[PET-OMat-S (machine-learned potential)] K2LiScBr6 in I4/m, +0.75% biaxial strain in the (001) plane: elastic strain energy = 0.228 meV/atom, average in-plane normal stress (+ tensile, − compressive) = 0.158 GPa
[DFT-r2SCAN] ScHfTaO6 in P-31c, -0.75% (0001) biaxial strain: elastic strain energy = 1.878 meV/atom, average in-plane normal stress (+ tensile, − compressive) = -3.106 GPa
[PET-OMat-S (machine-learned potential)] YScInN3 in Imm2, +1.5% strain applied along the [001] axis: elastic strain energy = 2.256 meV/atom, stress along the uniaxial loading direction (positive for tension) = 3.649 GPa
[Stillinger-Weber (force field)] Cd4S2SeTe in P3m1, -2% strain applied along the [0001] axis: elastic strain energy = 3.043 meV/atom, stress along the uniaxial loading direction (positive for tension) = -1.763 GPa
[MACE-MPA-0 (machine-learned potential)] CaAuGa6 in P4/mmm, +3% (001) biaxial strain: elastic strain energy = 5.940 meV/atom, average in-plane normal stress (+ tensile, − compressive) = 1.573 GPa
[SevenNet-l3i5 (machine-learned potential)] HgPb3Se2Te2 in Cmmm, +1.2% (010) biaxial strain: elastic strain energy = 3.015 meV/atom, average in-plane normal stress (+ tensile, − compressive) = 1.238 GPa
[PET-OMat-S (machine-learned potential)] NiO in R-3m, under uniaxial strain of +1.5% in the [1-100] direction, other dimensions fixed: elastic strain energy = 1.903 meV/atom, stress along the uniaxial loading direction (positive for tension) = 4.348 GPa
[DFT-r2SCAN] Mo4Cu3 in Fmmm, under uniaxial strain of +3.6% in the [001] direction, other dimensions fixed (remark: doubtful): elastic strain energy = 15.29 meV/atom
[SevenNet-l3i5 (machine-learned potential)] Gd4PtHg2Ga in Pmmm, under uniaxial strain of -2.25% in the [010] direction, other dimensions fixed: elastic strain energy = 3.451 meV/atom, stress along the uniaxial loading direction (positive for tension) = -1.998 GPa
[SevenNet-0 (machine-learned potential)] Y2CuZn4Ga3 in P-4m2, +1% (100) biaxial strain: elastic strain energy = 0.638 meV/atom, average in-plane normal stress (+ tensile, − compressive) = 0.561 GPa
[PET-OMAD-S (machine-learned potential)] Be2SSe in I-42d, -2% (100) biaxial strain: elastic strain energy = 5.777 meV/atom, average in-plane normal stress (+ tensile, − compressive) = -3.117 GPa
[DFT-PBEsol] Sn7S6Se in R-3, +1.5% (11-20) biaxial strain: elastic strain energy = 3.136 meV/atom, average in-plane normal stress (+ tensile, − compressive) = 1.407 GPa
[DFT-r2SCAN] Cu2Al9 in P21/c, +6.75% shear strain between [010] and [100] (remark: doubtful): elastic strain energy = 7.284 meV/atom
[DFT-PBEsol] PbSnO3 in R-3, +1.5% uniaxial strain along [1-100]: elastic strain energy = 1.323 meV/atom, stress along the uniaxial loading direction (positive for tension) = 1.604 GPa
[DFT-PBEsol] Ga2NSb in P3m1, applied [1-100]–[0001] shear of +3% (remark: doubtful): elastic strain energy = 0.452 meV/atom
[MACE-MPA-0 (machine-learned potential)] zinc-blende ZnTe, applied [110]–[001] shear of +1.12%: elastic strain energy = 0.337 meV/atom, shear stress τ = 0.320 GPa
[DFT-r2SCAN] LuNbSe4 in C2/c, +0.5% (001) biaxial strain: elastic strain energy = 0.244 meV/atom, average in-plane normal stress (+ tensile, − compressive) = 0.438 GPa
[PET-OMAD-S (machine-learned potential)] Au3Ni4In2 in C2/m, -2% (001) biaxial strain: elastic strain energy = 8.545 meV/atom, average in-plane normal stress (+ tensile, − compressive) = -4.804 GPa
[rev-vdW-DF2] MoW3Te8 in Imm2, +2% (010) biaxial strain: elastic strain energy = 9.172 meV/atom, average in-plane normal stress (+ tensile, − compressive) = 2.850 GPa
[DFT-r2SCAN] LaAsO4 in I4_1/amd, -3% (001) biaxial strain (remark: doubtful: two programs disagree under PBEsol): elastic strain energy = 18.16 meV/atom
[EAM (force field)] Co2Pd6Ni in Fmmm, +0.75% (001) biaxial strain: elastic strain energy = 0.772 meV/atom, average in-plane normal stress (+ tensile, − compressive) = 1.171 GPa
[PET-MAD-S 1.6 (machine-learned potential)] CoPdNi2Si4 in Pm, (001) biaxial strain, ε_∥ = +3%, ε_⊥ = 0 (remark: doubtful: the cell isn't fully relaxed): elastic strain energy = 25.87 meV/atom, average in-plane normal stress (+ tensile, − compressive) = 10.11 GPa
[PET-OMat-S (machine-learned potential)] Cd4HgZnTe6 in P3m1, under uniaxial strain of +3% in the [0001] direction, other dimensions fixed: elastic strain energy = 6.321 meV/atom, stress along the uniaxial loading direction (positive for tension) = 1.871 GPa
[SevenNet-l3i5 (machine-learned potential)] Cs2CaZn2S4 in C2/m, +2% uniaxial strain along [010], other dimensions held: elastic strain energy = 1.784 meV/atom, stress along the uniaxial loading direction (positive for tension) = 1.010 GPa